Pd5AuIn2 in No. 139 was studied in r2SCAN meta-GGA, where its intrinsic resistivity at 300 K equals 9.1 μΩ-cm.
Ag5Pd in No. 189 was studied in optB88-vdW (remark: doubtful: it includes the strain energy of another functional's geometry), where its formation energy per atom equals -0.03 eV atom⁻¹.
Within r2SCAN meta-GGA, LiZrRuBi in No. 216 is found to have a computed band gap Eg of 0.77 eV.
Ag2TeO4 (silver tellurate) in No. 70 was studied in MACE-MPA-0 (machine-learned potential) (remark: doubtful: it relaxed to a cell whose proportions differ from the given one's by over 8%; without LO-TO splitting), where its ω_max(Γ) equals 700 cm⁻¹.
BaGeAs2O8 in No. 12 was studied in SevenNet-l3i5+D3(BJ) (machine-learned potential) (remark: without LO-TO splitting), where its ω_max(Γ) equals 882 cm⁻¹.
Within HSE06 hybrid DFT, MgZnSn in No. 186 is found to have a computed band gap Eg of 0.00 eV.
ThSi2-type yttrium disilicide (+3% uniaxial deformation along [100]) was studied in r2SCAN meta-GGA (remark: without LO-TO splitting), where its ω_max(Γ) equals 430 cm⁻¹.
Within PET-MAD-S 1.6 (machine-learned potential), LiTaF6 (lithium hexafluorotantalate) in No. 225 is found to have a formation energy per atom of -3.50 eV atom⁻¹.
CoNiTe4 in P2/m was studied in BEEF-vdW, where its N(E) within ~0.4 eV of EF equals 0.519 states/eV per atom.
W3MoSe8 in No. 187 was studied in rVV10 (remark: without LO-TO splitting), where its ω_max(Γ) equals 330 cm⁻¹.
ilmenite-type zinc metastannate in No. 148 was studied in PET-OMAD-S (machine-learned potential), where its mean atomic volume equals 11.4 Å3/atom.
Within optB88-vdW, Sc2Zr2FeRuCo2 in No. 107 is found to have a N(E) within ~0.2 eV of EF of 0.426 states/eV per atom.
alpha-lead dioxide (sheared by +1.2% between the [001] and [100] axes) was studied in r2SCAN meta-GGA, where its average nearest-neighbour interatomic distance equals 2.137 Å, its minimum first-shell coordination distance d_min of O equals 2.133 Å and its longest center-to-vertex distance in the O coordination polyhedron equals 2.242 Å.
Within mTASK, CuInW2O8 in No. 15 is found to have a computed band gap Eg of 1.01 eV.
Within PET-MAD-S 1.6 (machine-learned potential), Fr2SbIBr4 in No. 107 is found to have a shear modulus (VRH average) of 6.30 GPa, a polycrystalline Young's modulus (Hill) of 16.03 GPa, an elastic modulus C11 of 14.89 GPa, an elastic modulus C12 of 7.55 GPa, an elastic modulus C13 of 10.69 GPa and an elastic modulus C33 of 21.88 GPa.
MgCu2SiS4 in No. 121 ((001) in-plane biaxial strain of +1.5%) was studied in r2SCAN meta-GGA (remark: without LO-TO splitting), where its ω_max(Γ) equals 494 cm⁻¹.